crystal  case  theory  remark  distance from the attacked Si to the leaving Si [Å]  distance from the attacked Si to the molecule's F [Å]  distance from the molecule's F to the transferred H [Å]  distance from the leaving Si to the transferred H [Å]
amorphous hydrogenated silicon carbide (a-SiC:H) containing 42 at.% hydrogen (Si40C44H60 model)  reaction Si-Si + HF → Si-F + H-Si of one molecule with one Si-Si bond, at one 2.21 Å bond picked as typical, with the attacked Si bonded to 1 H, 2 C and 1 Si, and the leaving Si to 3 C and 1 Si at angles of 88°, 100° and 115° to the bond, in the product  r2SCAN+rVV10  the glass is a bond-switching model; other bonds change too; the attacked bond doesn't fully break  2.69  1.63  5.26  1.46
silicon-rich hydrogenated amorphous silicon nitride (SiN:H) with 13% H (modelled as Si52N56H16)  reaction Si-Si + HF → Si-F + H-Si of one molecule with one Si-Si bond, at one 2.34 Å bond picked as typical, with the attacked Si bonded to 3 N and 1 Si, and the leaving Si to 3 N and 1 Si at angles of 94°, 101° and 129° to the bond, in the product  r2SCAN+rVV10  the glass is a bond-switching model; other bonds change too  2.92  1.81  2.37  1.49
amorphous Si40O70 cell representing SiOₓ at x = 1.75  reaction Si-Si + HF → Si-F + H-Si of one molecule with one Si-Si bond, at one 2.37 Å bond picked for a low transition state, with the attacked Si bonded to 3 O and 1 Si, and the leaving Si to 3 O and 1 Si at angles of 107°, 110° and 112° to the bond, with the molecule beside it, before it reacts  r2SCAN+rVV10  the glass is a bond-switching model  2.36  2.86  0.96  3.80